Computed values

compound  case  method  remark  result
the aqueous cleavage of the Ge-H bond of GeH3-H by NH2O⁻  3 further explicit waters, etchant at 1 mol/L, direct path with no adduct  ωB97M-V/SMD//B3LYP-D4  this method missed its lab check; the change with temperature is unreliable; a lower path may exist; ωB97M-V's barriers for Ge and SiGe are far above those from measured etch rates  Gibbs energy barrier at 80 °C (largest rise from the reactants or any minimum reached first) 124.2 kJ/mol; log10 of the Eyring rate per bond in s⁻¹ (80 °C, 1 mol/L of etchant) -5.5
Si-O bond breaking by H2O in the water-solvated Si(OSiH₃)(OH)₂-OSiH₃ cluster model of SiO₂  2 additional explicit water molecules, pure water, associative mechanism  ωB97M-V/SMD//B3LYP-D4  this method missed its lab check; the change with temperature is unreliable  Gibbs energy barrier at 80 °C (largest rise from the reactants or any minimum reached first) 102.1 kJ/mol; log10 of the Eyring rate per bond in s⁻¹ (80 °C, in pure water) -2.2; Gibbs energy barrier at 160 °C (largest rise from the reactants or any minimum reached first) 119.2 kJ/mol; log10 of the Eyring rate per bond in s⁻¹ (160 °C, in pure water) -1.4
aqueous reaction Si(OH)₃-NHSiH₃ + HF₂⁻ (Si–N scission, SiN_x cluster model)  explicit solvation by 4 further H2O, 1 mol dm⁻³ etchant, by an associative mechanism  ωB97M-V/SMD//B3LYP-D4  this method missed its lab check; the change with temperature is unreliable; ωB97M-V's Si-N barriers are far below those from measured etch rates  Gibbs energy barrier at 80 °C (largest rise from the reactants or any minimum reached first) 61.8 kJ/mol; log10 of the Eyring rate per bond in s⁻¹ (80 °C, 1 mol/L of etchant) 3.7
the aqueous cleavage of the In-P bond of In(OH)2(H2O)-PH2 (a cluster model of InP) by water  6 further explicit waters, in pure water, hydrolysis  ωB97M-V/SMD//B3LYP-D4  this method missed its lab check; the change with temperature is unreliable; the metal has fewer neighbors than in many solids, so may react far more easily than its film; the metal may hold too few waters; ωB97M-V's barriers on metals are below measured ones  Gibbs energy barrier at 80 °C (largest rise from the reactants or any minimum reached first) 96.0 kJ/mol; log10 of the Eyring rate per bond in s⁻¹ (80 °C, in pure water) -1.3; Gibbs energy barrier at 160 °C (largest rise from the reactants or any minimum reached first) 104.3 kJ/mol; log10 of the Eyring rate per bond in s⁻¹ (160 °C, in pure water) 0.4
reaction of Si(OH)₃–OSi(OH)₂F (model compound for SiO₂) with HF and the H₃O⁺ ion that cleaves the Si–O linkage in water  with 3 extra water molecules treated explicitly, 1 mol L⁻¹ preassembled etchant, via an associative pathway  ωB97M-V/SMD//B3LYP-D4  this method missed its lab check; the change with temperature is unreliable; a lower path may exist  Gibbs energy barrier at 80 °C (largest rise from the reactants or any minimum reached first) 73.1 kJ/mol; log10 of the Eyring rate per bond in s⁻¹ (80 °C, 1 mol/L of preassociated etchant) 2.1
the aqueous cleavage of the Si-O bond of Si(OH)2F-OSi(OH)3 (a cluster model of SiO2) by HF  6 further explicit waters, etchant at 1 mol/L, associative path  ωB97M-V/SMD//B3LYP-D4  this method missed its lab check; the change with temperature is unreliable  Gibbs energy barrier at 80 °C (largest rise from the reactants or any minimum reached first) 43.4 kJ/mol; log10 of the Eyring rate per bond in s⁻¹ (80 °C, 1 mol/L of etchant) 6.4
the aqueous oxidation of the Ge-Ge bond of Ge(GeH3)3-GeH3 (a cluster model of germanium) by H2SO5  3 further explicit waters, etchant at 1 mol/L, its parts already together, one-step oxidation  ωB97M-V/SMD//B3LYP-D4  this method missed its lab check; the change with temperature is unreliable; probably too high, as this functional overestimates saddles with a long O-O bond; ωB97M-V's barriers for Ge and SiGe are far above those from measured etch rates  Gibbs energy barrier at 80 °C (largest rise from the reactants or any minimum reached first) 152.3 kJ/mol; log10 of the Eyring rate per bond in s⁻¹ (80 °C, 1 mol/L of preassociated etchant) -9.7; Gibbs energy barrier at 130 °C (largest rise from the reactants or any minimum reached first) 161.0 kJ/mol; log10 of the Eyring rate per bond in s⁻¹ (130 °C, 1 mol/L of preassociated etchant) -7.9
aqueous Si-Ge scission with F⁻ as the etching species (SiH₂(GeH₃)-GeH₃ cluster for SiGe)  explicit solvation by 6 further H2O, 1 mol dm⁻³ etchant, by an associative mechanism  ωB97M-V/SMD//B3LYP-D4  this method missed its lab check; the change with temperature is unreliable; ωB97M-V's barriers for Ge and SiGe are far above those from measured etch rates  Gibbs energy barrier at 80 °C (largest rise from the reactants or any minimum reached first) 82.2 kJ/mol; log10 of the Eyring rate per bond in s⁻¹ (80 °C, 1 mol/L of etchant) 0.7
HF-driven scission of the Ge–O bond of Ge(GeH₃)₃–OGeH₃, a cluster model of native germanium oxide, in aqueous solution  explicit solvation by 3 further H2O, 1 mol dm⁻³ etchant, by an associative mechanism  ωB97M-V/SMD//B3LYP-D4  this method missed its lab check; the change with temperature is unreliable; rough, as its top isn't a saddle  Gibbs energy barrier at 80 °C (largest rise from the reactants or any minimum reached first) 76.0 kJ/mol; log10 of the Eyring rate per bond in s⁻¹ (80 °C, 1 mol/L of etchant) 1.6
aqueous cleavage of the In-O bond of In(OH)2(H2O)-OZn(OH)(H2O)2 (a cluster model of an oxide of In, Ga, Zn or Sn, such as IGZO or ITO) by F⁻  3 additional explicit water molecules, 1 M etchant, pathway in which the metal first binds the incoming group  ωB97M-V/SMD//B3LYP-D4  this method missed its lab check; the change with temperature is unreliable; the metal has fewer neighbors than in many solids, so may react far more easily than its film; the metal may hold too few waters; ωB97M-V's barriers on metals are below measured ones; forms with a further bridge, which can be much lower, were left out  Gibbs energy barrier at 80 °C (largest rise from the reactants or any minimum reached first) 39.1 kJ/mol; log10 of the Eyring rate per bond in s⁻¹ (80 °C, 1 mol/L of etchant) 7.1
the aqueous cleavage of the Si-Si bond of SiF3-SiH2OH (a cluster model of silicon) by water  3 further explicit waters, in pure water, associative path  ωB97M-V/SMD//B3LYP-D4  this method missed its lab check; the change with temperature is unreliable  Gibbs energy barrier at 80 °C (largest rise from the reactants or any minimum reached first) 92.5 kJ/mol; log10 of the Eyring rate per bond in s⁻¹ (80 °C, in pure water) -0.8; Gibbs energy barrier at 160 °C (largest rise from the reactants or any minimum reached first) 105.6 kJ/mol; log10 of the Eyring rate per bond in s⁻¹ (160 °C, in pure water) 0.2
Ti–O scission reaction between HF and a water-solvated titanium silicate cluster (Ti(OH)₃-OSi(OH)₃)  3 additional explicit water molecules, 1 M etchant, pathway in which the metal first binds the incoming group  ωB97M-V/SMD//B3LYP-D4  this method missed its lab check; the change with temperature is unreliable; the metal has fewer neighbors than in many solids, so may react far more easily than its film; the metal may hold too few waters; ωB97M-V's barriers on metals are below measured ones; forms with a further bridge, which can be much lower, were left out  Gibbs energy barrier at 80 °C (largest rise from the reactants or any minimum reached first) 47.5 kJ/mol; log10 of the Eyring rate per bond in s⁻¹ (80 °C, 1 mol/L of etchant) 5.8
Zr-N bond-breaking reaction in wet etching of an oxidized zirconium nitride surface (modeled as the cluster Zr(OH)₃-NHZr(OH)₃) by aqueous H₃PO₄  3 additional explicit water molecules, 1 M etchant, pathway in which the metal first binds the incoming group  ωB97M-V/SMD//B3LYP-D4  this method missed its lab check; the change with temperature is unreliable; the metal has fewer neighbors than in many solids, so may react far more easily than its film; the metal may hold too few waters; ωB97M-V's barriers on metals are below measured ones; forms with a further bridge, which can be much lower, were left out  Gibbs energy barrier at 80 °C (largest rise from the reactants or any minimum reached first, even off the path) 63.0 kJ/mol; Gibbs energy barrier at 160 °C (largest rise from the reactants or any minimum reached first, even off the path) 63.1 kJ/mol